Simulation summary

[DFT (r2SCAN)] Hf3VCo4Si4 (space group Pm): mean nearest-neighbour (NN) distance of hafnium for a coordination number of 16 = 2.925 angstrom, mean nearest-neighbour (NN) distance of vanadium for a coordination number of 16 = 2.881 angstrom